Q: What does ωB97X-D3(BJ) give for gaseous NbF5(NHMe2) (name: (dimethylamine)pentafluoroniobium)?
A: The Hirshfeld charge of the niobium atom is 1.03 e, the least positive Hirshfeld charge at a single F center is -0.26 e, the max. Hirshfeld charge on one F atom is -0.23 e and the Hirshfeld charge on the dimethylamine ligand is 0.26 e.